Calculated properties

Crystal	Space group	Functional	Result
YMg11Rh	C2/m	DFT (r2SCAN)	nearest neighbours (Mg–Rh) 2.78 Å; nearest neighbours (Mg–Mg) 2.85 Å; nearest neighbours (Y–Mg) 3.47 Å
NbVO4	P2/c	r2SCAN+U	nearest neighbours (Nb–O) 1.89 Å; nearest neighbours (V–O) 1.98 Å
Hf2ON2	P1	DFT (r2SCAN)	nearest neighbours (Hf–N) 2.05 Å; nearest neighbours (Hf–O) 2.11 Å
Ti6Fe5Ga	Immm	DFT (r2SCAN)	nearest neighbours (Ti–Fe) 2.58 Å; nearest neighbours (Ti–Ga) 2.67 Å
(NH4)2MoO4	C2/m	r2SCAN+rVV10	nearest neighbours (N–H) 1.03 Å; nearest neighbours (H–O) 1.73 Å; nearest neighbours (Mo–O) 1.77 Å
Sr2YbI6	P-31m	r2SCAN+rVV10	nearest neighbours (Yb–I) 3.12 Å; nearest neighbours (Sr–I) 3.26 Å
MgCd3O4	Pmmm	DFT (r2SCAN)	nearest neighbours (Mg–O) 2.19 Å; nearest neighbours (Cd–O) 2.28 Å
molybdenum dibromide dioxide	Pmm2	r2SCAN+rVV10	nearest neighbours (Mo–O) 1.70 Å; nearest neighbours (Mo–Br) 2.47 Å